Computed values

Q: What does ωB97M-V//ωB97X-D3(BJ) give for gaseous CH3C(O)CHCO (remark: not checked against measurements)?
A: The adiabatic electron affinity E_ea is 0.68 eV.

Task: estimate the ωB97M-V//ωB97X-D3(BJ) result for gaseous Mo(EtCp)H2 (name: (ethylcyclopentadienyl)dihydridomolybdenum) (remark: not checked against measurements; a ground state's spin is unsure).
Answer: adiabatic electron affinity E_ea 1.07 eV and first VDE of the corresponding monoanion 1.24 eV

Q: What does ωB97M-V//ωB97X-D3(BJ) give for gaseous Sn(allyl)Me3 (name: (allyl)trimethyltin) (remark: not checked against measurements; the ion is at best metastable)?
A: The adiabatic electron affinity E_ea is -0.51 eV and the first VDE of the corresponding monoanion is 0.79 eV.

Task: estimate the CCSD(T)//ωB97X-D3(BJ) result for gaseous Nb(NtBu)H (name: (tert-butylimido)hydridoniobium) (remark: not checked against measurements; a ground state's spin is unsure).
Answer: adiabatic electron affinity E_ea 0.81 eV and first VDE of the corresponding monoanion 1.11 eV